sulfur diffusing along a symmetric Σ3 (112)[11̄0] tilt boundary in FCC iridium by DFT (r2SCAN) (remark: this method missed its lab check) => segregation energy referenced to the solute's lowest-energy site in bulk Ir (negative values favor segregation) -1.16 eV